Calculated properties

PBEsol ΔSCF on HSE06 geometries gives a Ge atom (bonded to 3 Si at 2.40 to 2.48 Å; 2.0 Å from the defect's centre; 7.4 Å into the Si0.75Ge0.25 from the Si0.75Ge0.25/SiO2 interface at the channel's lower face) at a Si vacancy (charge -1; spin moment 1 μB; 7.3 Å into the Si0.75Ge0.25 from the Si0.75Ge0.25/SiO2 interface at the channel's upper face) in a stack of HfO₂/SiO₂ bilayer on (001)-oriented Si₀.₇₅Ge₀.₂₅ epitaxially strained to the Si lattice (remark: atoms' shifts narrowly missed their lab check; one small model of the interface; the alloy is an ordered stand-in; the mean of any spin-split line) a Ge 2p BE shift vs. the same atom without the defect of -0.82 eV.